{"compound": "cubic strontium chloride", "observed": "formation enthalpy = -828.9 kJ/mol (cubic, 298 K)", "method": "RPA@r2SCAN", "ΔE_f [eV atom⁻¹]": -2.85}
{"compound": "Al2Ga2P3Sb", "space_group": "P3m1", "method": "SevenNet-0 (machine-learned potential)", "ΔE_f [eV atom⁻¹]": -0.41}
{"compound": "AlInS2", "space_group": "C2/c", "method": "SG4", "remark": "without LO-TO splitting", "highest phonon wavenumber at q = 0 (without LO–TO splitting) [1/cm]": 493}
{"compound": "CaGaSiSr", "space_group": "Amm2", "method": "GGA-PBEsol", "bulk modulus B [GPa]": 43}
{"compound": "Al5As3InP3", "space_group": "P3m1", "system": "-3% (0001) biaxial strain, out-of-plane dimension fixed", "method": "GGA-PBEsol", "energy difference ΔE with respect to the unstrained lattice [meV atom⁻¹]": 24.82, "⟨σ_∥⟩ (tension positive) [GPa]": -6.293}
{"compound": "Cu3Rh", "space_group": "Pmm2", "method": "GGA-PBEsol", "V/N [Å3/atom]": 12.0}
{"compound": "Al2BaZn2", "space_group": "P4/mmm", "method": "HSE", "min. optical phonon freq. at Γ (imag. as negative) [1/cm]": 116.0}
{"compound": "hexagonal GeMn3", "system": "(0001) biaxial strain, ε = +0.8%", "method": "r²SCAN", "(0001) out-of-plane strain [%]": -0.240}
{"compound": "As2Li4Sr", "space_group": "R-3m", "method": "PET-OMAD-S (machine-learned potential)", "Hill shear modulus [GPa]": 31.52, "polycrystalline Young's modulus (Hill) [GPa]": 73.94, "elastic modulus C11 [GPa]": 92.56, "elastic modulus C12 [GPa]": 16.71, "elastic modulus C13 [GPa]": 9.53, "elastic modulus C33 [GPa]": 83.44}
{"compound": "Hf2S5SeSn", "space_group": "P3m1", "method": "HSE06+D3(BJ)", "computed E_gap [eV]": 1.27}
{"compound": "CdMg3S2Te2", "space_group": "Pm", "method": "GGA-PBEsol", "bulk modulus B [GPa]": 45}
{"compound": "HfMn2O6", "space_group": "P-31m", "method": "DD-RSH-CAM", "remark": "not the ground state", "computed E_gap [eV]": 4.03}
{"compound": "CuGaSTe", "space_group": "I2_12_12_1", "method": "LDA", "V/N [Å3/atom]": 22.1}
{"compound": "AuCa2Pt", "space_group": "P4/mmm", "method": "r²SCAN", "computed E_gap [eV]": 0.00}
{"compound": "Cd3ZnTe4", "space_group": "Amm2", "system": "+1.5% uniaxial strain along [100]", "method": "PBE0-1/3", "computed minimum direct band gap [eV]": 2.741, "energy difference ΔE with respect to the unstrained lattice [meV atom⁻¹]": 1.076, "tension-positive uniaxial stress [GPa]": 0.686}
{"compound": "Ca4GeMn4Sn3", "space_group": "I4mm", "system": "in the Sr4Mn4Sn3Ge lattice", "method": "PBEsol+DMFT", "computed E_gap [eV]": 0.00}
{"compound": "B2GaInP4", "space_group": "Amm2", "method": "HSE", "V/N [Å3/atom]": 16.7}
{"compound": "IrSiV", "space_group": "F-43m", "method": "HSE", "V/N [Å3/atom]": 15.4}
{"compound": "As2BaNiRu", "space_group": "I-4m2", "method": "GGA-PBEsol", "min. optical phonon freq. at Γ (imag. as negative) [1/cm]": 89.43}
{"compound": "CoIr3Sb4Se3Te", "space_group": "R3", "method": "HSE", "highest Gamma-point phonon wavenumber of the calculated cell [1/cm]": 255.8, "excess enthalpy over a mechanical mixture of R3 Ir4Sb4TeSe3 and R3 Co4Sb4TeSe3 [meV atom⁻¹]": 15.45}
{"compound": "InGa2P3", "space_group": "Cmc21", "system": "+2.4% biaxial strain in the (100) plane, other dimensions held", "method": "MS1", "computed E_gap [eV]": 1.26}
{"compound": "diniobium carbide (Nb2C)", "space_group": "P-3m1", "method": "SevenNet-l3i5 (machine-learned potential)", "min. optical phonon freq. at Γ (imag. as negative) [1/cm]": 162.6}
{"compound": "CLaMo2Si2", "space_group": "P4/mmm", "system": "+2.4% uniaxial deformation along [110], cell otherwise fixed", "method": "r²SCAN", "remark": "without LO-TO splitting", "highest phonon wavenumber at q = 0 (without LO–TO splitting) [1/cm]": 473}
{"compound": "Au4Ge3Sc4Sn", "space_group": "P-43m", "method": "GGA-PBEsol", "S-wave velocity of the polycrystalline material [km/s]": 2.284, "θ_D from the mean sound velocity [K]": 278.3}